Simulation summary

compound; system; theory; remark; O 1s binding energy shift in the initial-state approximation, relative to the O mean in the pristine film [eV]; O 1s binding energy shift without final-state effects, relative to the same atom in the absence of the defect [eV]
amorphous phase of InGaZnO4 (270 K/ps quench); "O atom (bonded to 3 In and 1 Zn; 3.21 Å from the defect) at interstitial H (charge +1; as a hydroxyl; nearest metals In at 2.6 Å, In at 2.7 Å, In at 2.8 Å, Ga at 2.8 Å and Zn at 2.9 Å)"; DFT-r2SCAN; "not checked against measurements; a learned potential made the glass; includes a lasting rearrangement of the glass; without the cell's charged background, about 0.2 eV higher per unit of positive charge; with the core hole its sign may differ"; 0.04; 0.14